Simulation summary

Formula	System	Theory	Remark	Result
Mo3Ga/AlN(10-10) interface	-	r²SCAN with HSE06 band edges	this method failed its lab check	electron barrier height 2.54 eV; hole barrier height 3.06 eV
Tl in place of Ge or Si at the interface of Si0.5Ge0.5 on Si(110)	1.19×10¹⁴ per cm²	DFT (r2SCAN)	the alloy is an ordered stand-in	energy change on moving the impurity from bulk silicon to the interface -0.17 eV; interfacial segregation energy relative to bulk Si0.5Ge0.5 0.02 eV; ΔE for impurity transfer (bulk Si → bulk Si0.5Ge0.5) -0.20 eV
V3Pd on InAlP2(110)	-	DFT (r2SCAN)	-	interfacial energy per unit area (γ_int) 0.35 J m⁻²
MoIr/GaN(10-10) interface	-	DFT (r2SCAN)	-	interfacial energy per unit area (γ_int) 2.40 J m⁻²
TiIr/3C-SiC(110) interface	-	r²SCAN with HSE06 band edges	this method failed its lab check	electron barrier height 1.17 eV; hole barrier height 1.05 eV
Pa-3 SrN2O6(110) on P-4m2 InGaSb2(100) [zincblende (110)]	-	r²SCAN+rVV10 with HSE06 band edges	-	valence-band offset (SrN2O6 minus InGaSb2) -4.88 eV; conduction-band offset (SrN2O6 minus InGaSb2) 0.79 eV
AgLaOS(001) (P4/nmm) covered by LiO(10-12) (P63/mmc)	-	r²SCAN+rVV10 with HSE06 band edges	-	valence-band offset (LiO minus AgLaOS) -1.29 eV; conduction-band offset (LiO minus AgLaOS) 0.68 eV
P63/mmc Cr2AlC(0001) on I-42m Cu2ZnGeSe4(103)	-	r²SCAN+rVV10 with HSE06 band edges	this method failed a lab check: a barrier's change between two metals on one substrate	electron barrier height 0.25 eV; hole barrier height 0.55 eV